Computed values

r2SCAN meta-GGA run on cubic Co4 Hf1 Ru1 in F-43m finished: Fermi-level density of states = 0.98 per eV per atom
r2SCAN meta-GGA run on hexagonal Co1 In2 Sc6 in P-62m finished: Fermi-level density of states = 0.55 per eV per atom
r2SCAN meta-GGA run on CaRu4Sn6 in I-42m finished: Fermi-level density of states = 0.55 per eV per atom
r2SCAN meta-GGA run on orthorhombic Au3 Ba2 Pd1 in Pmm2 finished: Fermi-level density of states = 0.33 per eV per atom
r2SCAN meta-GGA run on LaTiPd6 in P4/mmm finished: Fermi-level density of states = 0.25 per eV per atom
r2SCAN meta-GGA run on Ca8Ni2Ag in P-1 finished: Fermi-level density of states = 0.76 per eV per atom
r2SCAN meta-GGA run on tetragonal Al8 Mg1 Ni4 in I4/mmm finished: Fermi-level density of states = 0.33 per eV per atom
r2SCAN meta-GGA run on orthorhombic Cu3 Pt1 Y3 in Imm2 finished: Fermi-level density of states = 0.73 per eV per atom
r2SCAN meta-GGA run on Rh2Al8Si in C2/m finished: Fermi-level density of states = 0.22 per eV per atom
r2SCAN meta-GGA run on hexagonal ordered W0.5Mo0.5Rh3 in P-6m2 finished: Fermi-level density of states = 0.81 per eV per atom
r2SCAN meta-GGA run on orthorhombic Al1 Fe2 Hf2 in Cmmm finished: Fermi-level density of states = 0.57 per eV per atom
r2SCAN meta-GGA run on tetragonal B1 C2 La2 in I4/mmm finished: Fermi-level density of states = 0.28 per eV per atom
r2SCAN+U run on orthorhombic Mg1 Ni2 O4 in Pbcm finished: Fermi-level density of states = 0.014 per eV per atom
r2SCAN meta-GGA run on orthorhombic Ga5 Pt4 Y2 in Fmmm finished: Fermi-level density of states = 0.25 per eV per atom
r2SCAN meta-GGA run on orthorhombic Au6 Mg5 Mn1 in Immm finished: Fermi-level density of states = 0.29 per eV per atom
r2SCAN+rVV10 run on tetragonal ordered Hf0.5Zr0.5Bi2 in I422 finished: Fermi-level density of states = 0.23 per eV per atom
r2SCAN meta-GGA run on CaAu2Zn in Pnma finished: Fermi-level density of states = 0.36 per eV per atom
r2SCAN meta-GGA run on orthorhombic Ag3 Sc2 Sn3 in Pmmm finished: Fermi-level density of states = 0.33 per eV per atom
r2SCAN meta-GGA run on orthorhombic Ag2 Mg5 Sr1 in Immm finished: Fermi-level density of states = 0.50 per eV per atom
r2SCAN meta-GGA run on Hf3TiIn in Cmcm finished: Fermi-level density of states = 0.86 per eV per atom
r2SCAN+rVV10 run on monoclinic Cs2 F1 Hg1 in C2/m finished: Fermi-level density of states = 0.54 per eV per atom
r2SCAN meta-GGA run on orthorhombic Fe1 Sc8 Sn2 in Immm finished: Fermi-level density of states = 0.75 per eV per atom
r2SCAN meta-GGA run on monoclinic Ag1 Ir4 La8 in C2/m finished: Fermi-level density of states = 0.73 per eV per atom
r2SCAN meta-GGA run on tetragonal In2 Sc1 Sr1 in P4/mmm finished: Fermi-level density of states = 0.38 per eV per atom